Simulation summary

Within r2SCAN ΔSCF, an O atom (neighbours Ga at 1.84 Å (which has 4 O), Zn at 1.88 Å (3 O), Ga at 1.98 Å (3 O); 3.1 Å from the defect) at an O vacancy (charge 0; the missing O was bonded to 1 Ga and 2 Zn; nearest metals Ga at 1.5 Å, Zn at 1.7 Å, Zn at 2.8 Å, In at 3.1 Å and Ga at 3.6 Å) in low-density amorphous InGaZnO4 (4.75 g/cm³) (remark: not checked against measurements; a learned potential made the glass) is found to have an O 1s core-level binding energy shift relative to the O average in the defect-free film of 0.66 eV.